Q: What does HSE06 with spin–orbit coupling give for the Ga0.8125Al0.1875N/GaN heterojunction, (0001) orientation, at the in-plane lattice constant of GaN (remark: this method failed a lab check: barrier for holes)?
A: The band offset VBM(Al0.1875Ga0.8125N) − VBM(GaN) is -0.138 eV.